DFT results

## ScInN2 in P3m1, (11-20) surface, 7.1 Å film
PBEsol results
surface formation energy: 1.53 J m⁻²